Calculated properties

According to r2SCAN ΔSCF on r2SCAN+rVV10 geometries, a surface Rh atom (bonded to 9 Rh, and to O of the adsorbate; 0.1 Å above the adsorbate-free surface's top heavy atom) beside intact adsorbed WOCl4 on Rh(111) (clean surface) (θ = 1.01 nm⁻²) (remark: its lab check passed, but had no case like this; partly dissociated, with a bond stretched by over 18%; at best metastable, as a reacted form is lower) has a Rh 3d5/2 BE (vs. EF, one-point calibration to experiment) of 307.07 eV, a XPS chemical shift of Rh 3d5/2 from the substrate component of -0.15 eV, an initial-state contribution to the Rh 3d5/2 core-level shift relative to the substrate peak of -0.23 eV and a final-state contribution to the Rh 3d5/2 core-level shift relative to the substrate peak of 0.08 eV.